First-principles data

Within ωB97X-D3(BJ), the gas-phase abstraction NbH3Cp2 + CH3 → NbH2Cp2 + CH4 is found to have a length of the reacting Nb–H bond in the first reactant of 1.74 angstrom, a Nb-H Mayer BO (reacting bond, reactant 1) of 0.85 and a q_Hirshfeld(Nb) in the first reactant of 0.41 e.